Calculated properties

With M06-SX, we obtain for neutral hydrogen in an interstitial position (H_i) in AtCoO6Pb in P312, trigonal (27-site supercell) (remark: doubtful: differences from other cells or methods may come from unequal k-meshes, smearings or other settings) a largest spin moment on one atom of 0.358 μB. With HISS, we obtain for the (001) face of molybdenum aluminum sulfide (Mo4AlS8) in I-4m2, tetragonal (film thickness 4.8 Å) a largest spin moment on one atom of 0.220 μB. Calculations on the (11-20) face of magnesium lanthanum manganese oxide (MgLa2MnO6) in R-3, rhombohedral (film thickness 5.5 Å) with r2SCAN+rVV10 (remark: doubtful: the result may have an error that comes from the set-up or the analysis) yield a largest spin moment on one atom of 2.450 μB. With HISS, we obtain for a (10-10) thin film of barium titanium manganese selenide (Ba2TiMnSe6) (~12 Å thick) (remark: not the ground state) a largest spin moment on one atom of 3.713 μB.